Calculated properties

| Formula | Space group | Theory | Remark | Relative energy (anatase structure taken as zero) [meV atom⁻¹] |
|---|---|---|---|---|
| rutile HfO2 | P42/mnm | r2SCAN meta-GGA | doubtful: it includes the strain energy of another functional's geometry | 7.35 |
| fluorite-type SiO2 | Fm-3m | RPBE | doubtful: it includes the strain energy of another functional's geometry | 1033 |
| TiO2 | Pnma | DFT (PBE) | - | 10.26 |
| CeO$_2$ (ceria) | P4$_2$/mnm, tetragonal | MACE-MPA-0 (machine-learned potential) | - | -35.05 |